At the rev-vdW-DF2//r2SCAN+rVV10 level, diethylzinc adsorbed on a full inhibitor layer of butanethiol (bound by BuSH + OH* → C4H9S* + H2O; 3.3 per nm²) on amorphous HfO2 with 6.7 OH per nm² (1.19 nm² cell) (remark: not checked against measurements; one patch of a glass that a learned potential made) shows an energy of molecular adsorption, with negative values meaning bound of -0.44 eV.

According to HSE06-D3(BJ)//r2SCAN+rVV10, bis(ethylcyclopentadienyl)ruthenium adsorbed on a full inhibitor layer of aniline (bound by aniline → aniline*; 0.9 per nm²) on amorphous Al₂O₃ surface with 7.2 F atoms per nm² (1.11 nm² supercell) (remark: not checked against measurements; one patch of a glass that a learned potential made; the slab has a lower form) has an energy of molecular adsorption, with negative values meaning bound of -1.00 eV.

According to optB88-vdW//r2SCAN+rVV10, MoCl5 adsorbed on a full inhibitor layer of phenol (bound by phenol → C6H5O* + H*; 1.7 per nm²) on a-Si₃N₄ surface bearing 4.3 NH₂ groups and 4.3 NH groups per nm² (1.16 nm² supercell) (remark: not checked against measurements; one patch of a glass that a learned potential made; the slab has a lower form) has an energy of molecular adsorption, with negative values meaning bound of -1.70 eV.

According to r2SCAN+rVV10, Si2Cl6 adsorbed on a full inhibitor layer of aniline (bound by aniline → C6H6N* + ½ H2; 5.4 per nm²) on clean copper (111) surface (1.48 nm² supercell) (remark: not checked against measurements) has an energy of molecular adsorption, with negative values meaning bound of -0.34 eV.

At the optB88-vdW//r2SCAN+rVV10 level, tris(acetylacetonato)ruthenium adsorbed on a full inhibitor layer of (dimethylamino)trimethylsilane (bound by SiMe3(NMe2) → SiC5H14N* + ½ H2; 1.9 per nm²) on bare Ru(0001) (1.57 nm² cell) (remark: not checked against measurements) shows an energy of molecular adsorption, with negative values meaning bound of -1.21 eV.

According to rev-vdW-DF2//r2SCAN+rVV10, trimethoxy(propyl)silane adsorbed on clean cobalt (0001) surface (1.47 nm² supercell) (remark: this method missed its lab check on desorption) has an energy of molecular adsorption, with negative values meaning bound of -1.16 eV.

According to rev-vdW-DF2//r2SCAN+rVV10, bis(ethylcyclopentadienyl)ruthenium adsorbed on a full inhibitor layer of butanethiol (bound by BuSH + NH2* → C4H9S* + NH3; 3.4 per nm²), less one molecule per cell, on (NH₂ + H)/Si(100)-(2×1) (1 NH₂ and 1 H per dimer, all NH₂ on the same side of the row) (1.18 nm² supercell) (remark: not checked against measurements; crowded by its periodic images) has an energy of molecular adsorption, with negative values meaning bound of -1.06 eV.

According to rev-vdW-DF2//r2SCAN+rVV10, MoCl5 adsorbed on a full inhibitor layer of 2,2,6,6-tetramethyl-3,5-heptanedione (enol) (bound by Hthd → C11H19O2* + ½ H2; 1.7 per nm²) on bare TiN(100) (1.78 nm² cell) (remark: not checked against measurements) has an energy of molecular adsorption, with negative values meaning bound of -4.66 eV.

According to optB88-vdW//r2SCAN+rVV10, HfCl4 adsorbed on a full inhibitor layer of butylphosphonic acid (bound by BuPO3H2 → PC4H10O3* + ½ H2; 5.2 per nm²), less one molecule per cell, on uncovered cubic TaN(100) in a distorted form (1.54 nm² supercell) (remark: not checked against measurements; its electronic state is in doubt; the adsorbed precursor has a lower state, perhaps behind a barrier; the ideal slab's distortion is peculiar to this cell; the reference layer relaxed to a lower form) has an energy of molecular adsorption, with negative values meaning bound of -0.74 eV.

At the optB88-vdW//r2SCAN+rVV10 level, H2 adsorbed on a full inhibitor layer of C6H6 (bound by C6H6 → C6H5* + ½ H2; 2.6 per nm²) on clean molybdenum (110) surface (1.54 nm² supercell) (remark: r2SCAN+rVV10 missed its lab check on layers' densities and losses) shows an energy of molecular adsorption, with negative values meaning bound of -0.10 eV.

According to rev-vdW-DF2//r2SCAN+rVV10, MoCl5 adsorbed on a full inhibitor layer of trimethoxy(propyl)silane (bound by Si(nPr)(OMe)3 + H* → SiC5H13O2* + CH4O; 1.6 per nm²), less one molecule per cell, on amorphous Ta₂O₅ surface with an OH density of 4.7 nm⁻² (1.27 nm² supercell) (remark: not checked against measurements; one patch of a glass that a learned potential made; the slab has a lower form) has an energy of molecular adsorption, with negative values meaning bound of -1.22 eV.

At the r2SCAN+rVV10 level, MoF6 adsorbed on OH/H-terminated Si₀.₅Ge₀.₅(100) (Si-OH and Ge-H on every dimer, alternating from side to side along the row) (1.22 nm² supercell) (remark: not checked against measurements; an electron probably moves on adsorption; one random arrangement of the alloy) shows an energy of molecular adsorption, with negative values meaning bound of -1.02 eV.

According to ωB97M-V//r2SCAN+rVV10, trimethylgallium adsorbed on a full inhibitor layer of (dimethylamino)trimethylsilane (bound by SiMe3(NMe2) + H* → SiC3H9* + C2H7N; 2.8 per nm²), less one molecule per cell, on amorphous SiO₂ surface with an OH density of 4.1 nm⁻² (1.45 nm² supercell) (remark: not checked against measurements; one patch of a glass that a learned potential made; the slab has a lower form) has an energy of molecular adsorption, with negative values meaning bound of -0.67 eV.

According to ωB97M-V//r2SCAN+rVV10, MoO2Cl2 adsorbed on a full inhibitor layer of butanethiol (bound by BuSH + OH* → C4H9S* + H2O; 3.0 per nm²) on monoclinic ZrO₂(1̄11), hydroxylated (4.5 bridging OH per nm²) (1.33 nm² supercell) (remark: not checked against measurements) has an energy of molecular adsorption, with negative values meaning bound of -2.18 eV.

At the ωB97M-V//r2SCAN+rVV10 level, MoF6 adsorbed on GaN(0001) with every outermost Ga atom capped, 75% by OH and 25% by H₂O (1.05 nm² supercell) (remark: not checked against measurements; includes a surface proton's move; the polar slab has an unscreened field; the slab has a lower form) shows an energy of molecular adsorption, with negative values meaning bound of -1.58 eV.

At the r2SCAN+rVV10 level, ZrCl4 adsorbed on a full inhibitor layer of aniline (bound by aniline → C6H6N* + ½ H2; 2.7 per nm²), less one molecule per cell, on clean tungsten (110) surface (1.48 nm² supercell) (remark: not checked against measurements) shows an energy of molecular adsorption, with negative values meaning bound of -3.05 eV.